Calculated properties

r2SCAN+rVV10 predicts that ZnMn2SiS5 in Cmm2, orthorhombic has a ρ_calc of 3.19 g/cm^3, an E_hull (compound itself excluded from the hull) of 22 meV per atom and a cohesive energy of 4.15 eV/atom.
r2SCAN+rVV10 predicts that RuTaO5 in P21/c has a ρ_calc of 7.71 g/cm^3, an E_hull (compound itself excluded from the hull) of 16 meV per atom and a cohesive energy of 6.27 eV/atom.
r2SCAN gives Lu2FeCoC2 in P42/mcm, tetragonal a ρ_calc of 9.32 g/cm^3, an E_hull (compound itself excluded from the hull) of 35 meV per atom, a cohesive energy of 5.92 eV/atom and a density of states at the Fermi energy of 0.11 per eV per atom.
r2SCAN gives Zr2GeO6 in I41/a a ρ_calc of 5.98 g/cm^3, an E_hull (compound itself excluded from the hull) of 16 meV per atom and a cohesive energy of 6.69 eV/atom.
r2SCAN+rVV10 gives Ca2SnS4 in C2/m, monoclinic a ρ_calc of 3.24 g/cm^3, an E_hull (compound itself excluded from the hull) of 276 meV per atom and a cohesive energy of 4.25 eV/atom. When Ca2SnS4 (orthorhombic, Pnma) is measured, the density is 2.9256 g/cm³ (calculated from X-ray cell).
r2SCAN predicts that ScGa4 in I4/mmm, tetragonal (no spin) has a ρ_calc of 6.13 g/cm^3, a cohesive energy of 3.46 eV/atom and a density of states at the Fermi energy of 0.294 per eV per atom.
r2SCAN gives Mo3N4 in Pmma a ρ_calc of 7.48 g/cm^3, a cohesive energy of 5.66 eV/atom and a density of states at the Fermi energy of 0.051 per eV per atom.
r2SCAN+U predicts that Ni2Rh2O5 in P1 has a ρ_calc of 7.43 g/cm^3 and an E_hull (compound itself excluded from the hull) of 47 meV per atom.
r2SCAN gives Co5Al4 in I4/mmm a ρ_calc of 6.50 g/cm^3, an E_hull (compound itself excluded from the hull) of 35 meV per atom, a cohesive energy of 4.67 eV/atom and a density of states at the Fermi energy of 0.41 per eV per atom.
r2SCAN+rVV10 predicts that Sn3O4 in C2/m, monoclinic has a ρ_calc of 6.17 g/cm^3 and a cohesive energy of 4.70 eV/atom.
r2SCAN+U gives CuPdO2 in I4122, tetragonal a ρ_calc of 7.22 g/cm^3 and an E_hull (compound itself excluded from the hull) of -34 meV per atom.
r2SCAN+U predicts that CaNiScO4 in P21/c, monoclinic has a ρ_calc of 4.39 g/cm^3 and an E_hull (compound itself excluded from the hull) of 36 meV per atom.
r2SCAN+rVV10 predicts that SbAsSe4 in C2/m, monoclinic has a ρ_calc of 5.05 g/cm^3, an E_hull (compound itself excluded from the hull) of 134 meV per atom and a cohesive energy of 2.82 eV/atom.
r2SCAN predicts that ZnW2O5 in P1 has a ρ_calc of 9.60 g/cm^3, an E_hull (compound itself excluded from the hull) of 71 meV per atom and a cohesive energy of 5.89 eV/atom.
r2SCAN+rVV10 gives Tl3In2O5(OH)5 in Pnma, orthorhombic a ρ_calc of 7.54 g/cm^3, an E_hull (compound itself excluded from the hull) of 15 meV per atom and a cohesive energy of 3.83 eV/atom.
r2SCAN+U predicts that MnFe6In3GaTiO18 in Pnn2, orthorhombic has a ρ_calc of 5.58 g/cm^3 and an E_hull (compound itself excluded from the hull) of 63 meV per atom.